| formula | case | theory | height between the outermost atoms [Å] | distance from a replaced site to the nearest atom of the rest of the film [Å] |
|---|---|---|---|---|
| AlAg<sub>2</sub>F<sub>5</sub> | (010)-cut slab, film thickness ~14 Å, plane indexed on the ordered lattice, H replacing the outermost F atoms | DFT (PBEsol) | 13.33 | 1.750 |